## non-crystalline HfO2 with 6.7 surface OH groups per square nanometer, reaction O-H* + Hf(NMe2)4 → O-Hf(NMe2)3* + HNMe2 (Hf(NMe2)4 = tetrakis(dimethylamido)hafnium) at a full inhibitor layer of 1,2-ethanedithiol (bound by ethanedithiol + OH* → C2H5S2* + H2O; 3.3 per nm²), 1.19 nm² cell, gas at 10 Pa
transition-state theory on optB88-vdW//r2SCAN+rVV10 results
remark: not checked against measurements; from a constrained structure, not a true saddle; one patch of a glass that a learned potential made; with estimated vibrations
log10 of the first-order rate constant for reaction of the adsorbed species, in s⁻¹, at 250 °C: -5.0

## bare W(110) slab, reaction [C4H9S]* + MoO2Cl2 → Cl* + [C4H9S]MoO2Cl at a full inhibitor layer of butanethiol (bound by BuSH → C4H9S* + ½ H2; 6.1 per nm²), less one molecule per cell,, 1.48 nm² cell
optB88-vdW//r2SCAN+rVV10 results
remark: not checked against measurements; the reference layer relaxed to a lower form
E(separated products) − E(separated reactants): 0.93 eV